When one NO molecule in phosphosilicate glass (PSG) with P:Si = 1:8 (Si32P4O74 model) (at one cell's lowest site, centred 2.89 Å from the nearest atom of the undisturbed glass, closest contact N to O 2.70 Å) is calculated with rev-vdW-DF2 on r²SCAN+rVV10 geometries (remark: not checked against measurements; the glass is a bond-switching model; the search can miss sites where the gas takes an electron or reacts), the solution energy (from the free gas, negative if bound) is -0.25 eV.

We ran HSE06 ΔSCF on r²SCAN+rVV10 geometries on a Mo atom (bonded to 2 O and 2 Cl) of gaseous dichlorodioxomolybdenum (MoO2Cl2) (isolated molecule) (remark: its lab check passed, but lacked some of these elements; functionals disagree widely; less sure for a transition metal in a compound) and found that its core-level Mo 3d5/2 binding-energy shift (relative to Mo bonded to 6 C in gaseous hexacarbonylmolybdenum) is 5.43 eV.

When Ta on Hf's site in HfZrO4 [P21] (an ordered alloy) is calculated with HSE06 hybrid DFT (remark: spin-orbit coupling matters here, and is left out; less sure for a partly filled d or f shell; the host's gap may be too narrow; this method missed its lab check), the transition level above valence band (+1/0) is 4.68 eV and the transition level below conduction band (+1/0) is 1.07 eV.

When LiYGa4 [P-6m2] (r2SCAN structure) is calculated with LAK, the product ρλ of resistivity and mean free path (constant mean free path, along a) is 91.3 ×10⁻¹⁶ Ω m², the product ρλ of resistivity and mean free path (constant mean free path, along c) is 126 ×10⁻¹⁶ Ω m² and the product ρλ of resistivity and mean free path (constant mean free path, from the conductivity's mean over directions) is 101 ×10⁻¹⁶ Ω m².

We ran PBE0-D3(BJ) on gaseous IrCp(CO)2 and found that its dipole moment is 3.86 D, its HOMO energy is -6.08 eV, its computed HOMO-LUMO gap is 5.30 eV, its zero-point energy is 267.8 kJ/mol and its standard entropy at 298 K is 407 J/(mol K).

We ran ωB97M-V//ωB97X-D3(BJ) on the gas-phase dissociative ionization e⁻ + HfH(NMe2)2 → Hf(NMe2)2 + H⁺ + 2 e⁻ (remark: not checked against measurements) and found that its thermochemical threshold energy at 0 K is 16.39 eV.

When the intermediate in the aqueous cleavage of the Ge-Si bond of GeH2(SiH3)-SiH3 (a cluster model of SiGe) by water (helped by ethylenediamine) (3 further explicit waters, etchant at 1 mol/L, direct path with no adduct; at this point: with the bond broken and a new group on the center) is calculated with B3LYP-D4/C-PCM, the Ge-Si distance (bond to the leaving group) is 4.217 Å, the Ge-O distance (new bond) is 1.837 Å and the angle between the new bond and the bond to the leaving group is 47 degrees.

We ran r2SCAN meta-GGA on titanium disilicide [Fddd] (C54 structure, axes b < a < c, in shear on (011) along [0-11], other stresses relaxed) and found that its volume change (at 21% shear strain) is 1.2 %, its volume change (at 24.5% shear strain) is 1.8 %, its volume change (at 26.2% shear strain) is 2.2 % and its volume change (at 28% shear strain) is 2.5 %.